Simulation summary

According to HSE06 hybrid DFT, 2H-aluminum phosphide has a calculated band gap of 2.70 eV. Experiment gives AlP (phase not stated) a band gap of 2.5 eV (rounded value).
According to optB86b-vdW, WReS4 (P-6m2) has a calculated band gap of 0.00 eV.
At the DFT (PBE) level, sodium lanthanum titanate (P4/mmm, no. 123) (+2.4% [010] uniaxial strain, lateral dimensions fixed) shows a calculated band gap of 1.93 eV.
At the rSCAN level, YHg (Pm-3m, no. 221) (-1% (001) biaxial strain) shows a calculated band gap of 0.00 eV.
At the GW (G0W0 from PBE) level, lead titanate (Pm-3m, no. 221) (lattice parameters set to PbHfO3 values) shows a calculated band gap of 2.64 eV.
At the HSE06@PBE level, ordered Cd0.5Zn0.5S (R3m, no. 160) (sheared by +1.12% between the [11-20] and [1-100] axes) shows a calculated band gap of 2.19 eV.
At the r2SCAN meta-GGA level, Nb3WO8 (C2/m, no. 12) ((001) biaxial strain, ε∥ = -2.25%, ε⊥ = 0) shows a calculated band gap of 0.00 eV.
At the HSE06 hybrid DFT level, ordered Hf0.75Zr0.25Se2 (C2/m, no. 12) (-2% (100) biaxial strain) shows a calculated band gap of 0.76 eV.